First-principles data

r2SCAN meta-GGA gives BaHfAs₂O₈ in No. 12 (4 GPa) a lattice constant a of 8.158 Å, a lattice constant b of 5.543 Å, a lattice constant c of 7.797 Å, a density of 5.620 g/cm³, a mean distance to the nearest neighbour of 1.792 Å and a longest distance from O to its first shell of neighbours of 1.696 Å.

r²SCAN+SOC gives Tl2MgGeS4 in I-42m a volume of 25 Å³ per atom.

HSE06 hybrid DFT predicts that MgPt₂Si₂ in No. 12 has a density of states within about 0.2 eV of the Fermi level of 0.228 states/eV per atom.

DFT (PBEsol) gives ScPtC₂ in No. 129 a density of states within about 0.2 eV of the Fermi level of 0.285 states/eV per atom.

DFT (PBEsol) predicts that BaCaMgTe₃ in No. 63 (-3% biaxial strain parallel to (100)) has a theoretical band gap of 1.1 eV.

optPBE-vdW gives Cr3WSb8 in P422 (-2.4% biaxial strain in the (110) plane) a density of states within about 0.4 eV of the Fermi level of 0.659 states/eV per atom, a spin polarisation near the Fermi level of 29.46 %, a largest spin moment on one atom of 2.874 μB, an energy relative to the unstrained cell of 14.25 meV/atom and a mean in-plane stress, positive in tension of -4.523 GPa.

r2SCAN meta-GGA predicts that HfSn₂ in No. 63 has a longest distance from Sn to its first shell of neighbours of 3.568 Å.

DFT (PBEsol) predicts that LaRu₂Ge₂ in No. 139 (using the LaCo₂Ge₂ cell parameters) has a density of states within about 0.2 eV of the Fermi level of 0.584 states/eV per atom.

rVV10 gives CuAlCOCl₄ in No. 2 (uniaxial strain ε = +1% along [100]) an energy relative to the unstrained cell of 0.126 meV/atom and a uniaxial stress, positive in tension of 0.159 GPa.

r²SCANh predicts that MgSnPbTe3 in Imm2 has a theoretical smallest direct gap of 1.371 eV.

HSE06 hybrid DFT predicts that BaMgB₂O₅ in No. 5 (+1% biaxial strain parallel to (100)) has a volume of 13 Å³ per atom.

HSE06 hybrid DFT predicts that Cs4Au2SbP in Amm2 has a theoretical band gap of 1.6 eV.